Computed values

compound  method  remark  solute segregation energy from the preferred site in bulk copper (negative for binding) [eV]
zirconium grain boundary diffusion in fcc copper at the Σ9 (221)[1-10] symmetric tilt GB  DFT-PBEsol  the same calculation in r2SCAN missed its lab check  -0.94